Sr₃MoCrO₇ [I4mm] by PBE+U → lattice constant a 4.013 Å, lattice constant c 20.45 Å
HgZnSSe [P3m1], in the CdZnSSe lattice by PBEsol → mean distance to the nearest neighbour 2.442 Å, mean distance from the Hg site to its 4 nearest neighbours 2.591 Å
ordered Ge₀.₁₂₅Si₀.₈₇₅C [R3m], +1.6% isotropic strain within the (0001) plane by r2SCAN → volume 10.8 Å³ per atom
ordered MgS₀.₅Se₀.₅ [P3m1] by PBEsol → volume 24.3 Å³ per atom